formula & system & method & remark & initial-state contribution to the Zn 1s binding energy shift from the average over Zn atoms in the defect-free film [eV] & defect-induced initial-state shift in the Zn 1s binding energy of the same atom [eV] \\
\hline
InGaZnO4 (amorphous) & Zn atom (bonded to 5 O; 3.45 Å from the defect) at interstitial H (charge +1; as a hydroxyl; nearest metals In at 2.4 Å, In at 2.7 Å, Zn at 2.8 Å, Ga at 2.8 Å and In at 2.9 Å) & r2SCAN & not checked against measurements; a learned potential made the glass; without the cell's charged background, about 0.2 eV higher per unit of positive charge; with the core hole its sign may differ & 0.05 & 0.04 \\